With PBEsol, we obtain for CO₂ (carbon dioxide) [No. 136] an energy difference ΔE with respect to the P6222 phase of 745.4 meV atom⁻¹.

With PW91, we obtain for alpha-quartz silica [No. 154] (remark: doubtful: it includes the strain energy of another functional's geometry) an energy difference ΔE with respect to the P6222 phase of -3.58 meV atom⁻¹.

With PBEsol+SOC, we obtain for WSi₂ (tungsten disilicide) [No. 191] (remark: doubtful: it includes the strain energy of another functional's geometry) an energy difference ΔE with respect to the P6222 phase of 609.5 meV atom⁻¹.

With r²SCAN, we obtain for MoSi2 [Fm-3m] (remark: doubtful: it includes the strain energy of another functional's geometry) an energy difference ΔE with respect to the P6222 phase of 824.5 meV atom⁻¹.